Simulation summary

[r2SCAN] InGaZnO4 (amorphous, quench rate = 270 K/ps), Ga atom (neighbours O at 1.85, 1.90, 1.97 and 2.02 Å; H at 1.72 Å; nearest metal Ga at 2.88 Å; 1.72 Å from the defect) at interstitial H (charge -1; as H on metal; nearest metals Ga at 1.7 Å, In at 2.0 Å, In at 2.7 Å, Ga at 3.1 Å and Ga at 3.1 Å) (remark: not checked against measurements; a learned potential made the glass; usually not the lowest form at this charge; without the cell's charged background, about 0.2 eV higher per unit of positive charge; with the core hole its sign may differ): initial-state Ga 1s core-level shift (CLS) from the mean Ga binding energy in the defect-free film = 0.41 eV, Ga 1s BE shift (initial state only, same atom, defective minus pristine) = -0.22 eV